DFT results

| compound | symmetry | case | functional | result |
|---|---|---|---|---|
| akimotoite (MgSiO3) | - | uniaxially strained by -1% along [0001] | PET-OMat-S (machine-learned potential) | lowest Γ-point phonon frequency excluding acoustic modes (imaginary reported as negative) 274.2 1/cm |
| Sn2SbBr | P-6m2 | - | HSE06 | calculated E_gap 0.00 eV |